Calculated properties

crystal, symmetry, case, theory, remark, result
PtNi2Ga, I-4m2, "(100) facet, 3.7 Å film", r2SCAN, -, electronic DOS in a window of about ±0.2 eV centered on the Fermi energy 1.139 states/eV per atom
Ti4CoGe3, I4/mcm, "(101) surface, 4.4 Å film", HISS, -, electronic DOS in a window of about ±0.2 eV centered on the Fermi energy 0.291 states/eV per atom
Ta3Mo, -, "(100) film, about 9 Å thick ({110} on the underlying cubic axes)", HSE06, -, electronic DOS in a window of about ±0.2 eV centered on the Fermi energy 0.708 states/eV per atom
TiRhPtZn, I-4m2, "(100) facet, 10.0 Å film", vdW-DF2, -, electronic DOS in a window of about ±0.2 eV centered on the Fermi energy 0.777 states/eV per atom
Sr2PdCuAs2, P-6m2, "(11-20) facet, 8.4 Å film", HSEsol, -, electronic DOS in a window of about ±0.2 eV centered on the Fermi energy 0.262 states/eV per atom
LaN2, C2/c, "(010) facet, 8.2 Å film", r2SCAN, -, electronic DOS in a window of about ±0.2 eV centered on the Fermi energy 0.573 states/eV per atom
Mg3Ir2PtIn3, P-62m, "(10-10) facet, 6.6 Å film", PBEsol, doubtful, electronic DOS in a window of about ±0.2 eV centered on the Fermi energy 0.523 states/eV per atom
SnSb3, R-3m, "(10-11) facet, 12.3 Å film", HISS+SOC, doubtful, electronic DOS in a window of about ±0.2 eV centered on the Fermi energy 0.285 states/eV per atom
CaScTaIr2, I-4m2, -, HSE12s, -, electronic DOS in a window of about ±0.2 eV centered on the Fermi energy 0.547 states/eV per atom
VSn2, P6422, "(0001) facet, 12.1 Å film", PBEsol, doubtful, electronic DOS in a window of about ±0.2 eV centered on the Fermi energy 0.885 states/eV per atom; spin polarization near the Fermi level 10.36 %; largest local spin magnetic moment μ_spin 2.245 Bohr magnetons
Zr3AlN, Cmcm, "(110) facet, 6.4 Å film", PBEsol, -, electronic DOS in a window of about ±0.2 eV centered on the Fermi energy 1.015 states/eV per atom
YNi2Zn4, -, "(100) film, about 10 Å thick (on the ordered crystal's own axes), with Mg for the outermost Zn", LDA, -, electronic DOS in a window of about ±0.2 eV centered on the Fermi energy 0.695 states/eV per atom
Ti4GaGeN2, P-6m2, "(11-20) facet, 7.5 Å film", vdW-DF3-opt1, -, electronic DOS in a window of about ±0.2 eV centered on the Fermi energy 0.626 states/eV per atom
Ti6C5O, C2/m, "(010) facet, 13.6 Å film", PBEsol, -, electronic DOS in a window of about ±0.2 eV centered on the Fermi energy 0.392 states/eV per atom
Ca2CuFeO3Se, P4/nmm, "(100) facet, 3.8 Å film", PBEsol, -, electronic DOS in a window of about ±0.2 eV centered on the Fermi energy 0.272 states/eV per atom; spin polarization near the Fermi level -85.70 %; largest local spin magnetic moment μ_spin 3.478 Bohr magnetons
MnP-type iridium monosilicide, -, "(110) facet, 8.4 Å film", LDA, -, electronic DOS in a window of about ±0.2 eV centered on the Fermi energy 0.468 states/eV per atom